Simulation summary

[DD-PBE0] Zn₅S₂SeTe₂ (I-4m2, #119): calculated width of the largest electronic gap close to EF = 1.840 eV, calculated E_LUMO − E_HOMO = 1.840 eV